Calculated properties

Within DFT (r2SCAN), Hf6SnSb2 (space group P-62m) is found to have a DOS at the Fermi level of 0.29 per eV per atom.
Within r2SCAN+rVV10, Cu2PtF6 (space group C2/c) is found to have an elastic constant C11 of 63.8 GPa, an elastic constant C12 of 47.6 GPa, an elastic constant C13 of 38.5 GPa, an elastic constant C22 of 135 GPa, an elastic constant C23 of 53.7 GPa and an elastic constant C33 of 135 GPa.
LaNbSn (space group P4/nmm) was studied in DFT (r2SCAN), where its absorption cross section per unit volume of a small sphere in water from 400 to 700 nm equals 14 μm²/μm³ and its absorption cross section per unit volume of a small sphere in water from 700 to 1350 nm equals 4.3 μm²/μm³.
Within r2SCAN+U shifted to the HSE06 gap, MnTaO4 (space group C2/m) is found to have a n(0) of 2.08, an ε∞ of 4.33, a refractive index at 589 nm of 2.15, a birefringence in the long-wavelength limit of 0.220, a Δn at 589 nm of 0.243 and an Abbe number of 18.
Sr2Cu2TeSF2 (space group P4mm) was studied in DFT (r2SCAN), where its formation enthalpy equals -2.19 eV per atom.
Within r2SCAN+rVV10, AgSeO3 (space group P2_1/m) is found to have a degree of spin polarization of the current of 1 %.
Within DFT (r2SCAN), Dy2Ni2Sn (space group P4/mbm) is found to have a ħω_p (intraband, unscreened) of 4.07 eV, a lowest principal unscreened plasma frequency of 3.33 eV, a ħω of the lowest plasmon of 14.97 eV, a localized surface plasmon resonance quality factor −ε1/ε2 at 633 nm of 0.14, an absorptance averaged over the solar spectrum in the opaque limit of 41 % and a visible light transmission (VLT) through a 10 nm film of 25 %.
Sr5CaSb4 (space group C2/m) was studied in r2SCAN+rVV10, where its average net Bader charge per Sr atom equals 1.37 e, its average net Bader charge per Ca atom equals 1.40 e and its average net Bader charge per Sb atom equals -2.06 e.
RbCeTeS (space group R3m) was studied in r2SCAN+rVV10, where its conduction-band density-of-states effective mass equals 20 m_0, its effective density of states in the conduction band at room temperature equals 2.3e+21 per cm³, its spacing of the two lowest conduction bands in the spin channel of the CBM equals 0.00 eV, its effective hole mass for density of states calculations equals 26 m_0, its effective density of states in the valence band at room temperature equals 3.4e+21 per cm³ and its E(VB) − E(VB−1) in the spin channel of the valence-band maximum equals 0.93 eV.
Mg14CoAlO16 (space group Pmmm) was studied in r2SCAN+U, where its Vzz(Co) equals 8.15 ×10²¹ V/m², its (Vxx − Vyy)/Vzz at the Co site equals 0.56, its Co quadrupolar coupling magnitude equals 82.7 MHz, its highest ν_NQR(Co) equals 17.2 MHz, its Vzz(Al) equals -3.80 ×10²¹ V/m² and its (Vxx − Vyy)/Vzz at the Al site equals 0.79.
Within r2SCAN shifted to the HSE06 gap, Ca5SnS6 (space group C2/m) is found to have a direct absorption onset at α = 1 μm⁻¹ of 3.23 eV, a theoretical blueshift of the absorption onset from the bandgap of 0.56 eV, a direct absorption onset at α = 10 μm⁻¹ of 3.83 eV, an absorption coefficient at 589 nm from direct transitions of 0.00 per μm and a photovoltaic efficiency limit of a 0.5 μm film from direct optical transitions of 2.2 %.
Within r2SCAN+rVV10, Na2AuBi (space group Cmcm) is found to have an average QTAIM atomic volume of Na of 10.6 Å3, an average QTAIM atomic volume of Au of 34.5 Å3 and an average QTAIM atomic volume of Bi of 48.3 Å3.
Tl2CaPaTe4 (space group P2/m) was studied in r2SCAN+rVV10, where its magnitude of the Pa spin magnetic moment with spin-orbit coupling equals 0.84 Bohr magnetons.
Within DFT (r2SCAN), Ag2Ga2Sn (space group C2/m) is found to have an Ag–Ga nearest-neighbor distance of 2.65 Å, a minimum Ga–Ga interatomic distance of 2.65 Å and an Ag–Sn nearest-neighbor distance of 2.80 Å.
Ba2CdTe2F2 (space group P-4m2) was studied in r2SCAN+rVV10, where its formation enthalpy equals -2.59 eV per atom.
C2H9N9O (space group P-1) was studied in r2SCAN+rVV10, where its C 2p electron count per atom (filled states) equals 1.8, its centre of gravity of the occupied C 2p states with respect to the top of the valence band equals -6.32 eV, its H 1s electron count per atom (filled states) equals 0.5, its centre of gravity of the occupied H 1s states with respect to the top of the valence band equals -7.54 eV, its O 2p electron count per atom (filled states) equals 4.8 and its centre of gravity of the occupied O 2p states with respect to the top of the valence band equals -3.11 eV.
Zr2BiTe (space group P2_1/c) was studied in r2SCAN+rVV10, where its bandgap calculated with spin–orbit coupling (SOC) equals 0.00 eV.
Within DFT (r2SCAN), Sr2IrO5 (space group Pnma) is found to have a mean local plus induced spin moment per Ir atom of 2.78 Bohr magnetons.
Within DFT (r2SCAN), CuAu6Sn (space group P4/mmm) is found to have a minimum Au–Au interatomic distance of 2.81 Å, a Cu–Au nearest-neighbor distance of 2.81 Å and an Au–Sn nearest-neighbor distance of 2.95 Å.
RbNi2F6 (space group Fd-3m) was studied in r2SCAN+U, where its elastic constant C11 equals 104 GPa, its elastic constant C12 equals 44.5 GPa and its elastic constant C44 equals 32.8 GPa.
Within DFT (r2SCAN), ZrNb3B4 (space group Pmm2) is found to have an imaginary part of the dielectric constant due to interband transitions at 3 eV of 16 and an imaginary part of the dielectric constant due to interband transitions at 5 eV of 14.
ZrNiGa (space group P-62m) was studied in DFT (r2SCAN), where its average QTAIM atomic volume of Zr equals 13.9 Å3, its average QTAIM atomic volume of Ni equals 16.4 Å3 and its average QTAIM atomic volume of Ga equals 16.4 Å3.
Within r2SCAN+U shifted to the HSE06 gap, LiZnNiF6 (space group P4_2nm) is found to have a refractive index perpendicular to the c axis at 589 nm of 1.82 and a real part of the refractive index for E ∥ c at 589 nm of 1.69.
Pd5Ag3 (space group Fmmm) was studied in DFT (r2SCAN), where its elastic constant C44 equals 68.2 GPa, its elastic constant C55 equals 24.6 GPa and its elastic constant C66 equals 68.1 GPa.